Q: What does HSE06 on r²SCAN geometries give for an O atom (bonded to 1 In, 1 Ga and 1 Zn; to 1 In, 1 Ga and 2 Zn without the defect; 2.85 Å from the defect) at an O vacancy holding one H (charge -1; as H on metal; the missing O was bonded to 1 In and 2 Zn; nearest metals Zn at 1.2 Å, In at 1.9 Å, Zn at 2.1 Å, Ga at 3.1 Å and Zn at 3.7 Å) in amorphous InGaZnO4 of low density (5.53 g/cm³) (remark: such values missed their lab check; a learned potential made the glass; metals trap two of the electrons, and in HSE06 such forms are almost never as stable as charge +1; includes a lasting rearrangement of the glass)?
A: The quadrupole coupling C_Q of ¹⁷O is 4.04 MHz.